Calculated properties

crystal  space group  method  magnetic moment [μB/atom]
Th2N2ClF  #99  r2SCAN+rVV10  0.00